Calculated properties

formula, case, theory, remark, shortest F–Mo bond length between adsorbate and surface [Å]
atomic F adsorbed on Mo(110) precovered with 10.7 O per nm², 1.12 nm² cell, rev-vdW-DF2, the layer has a lower arrangement that the search missed, 2.12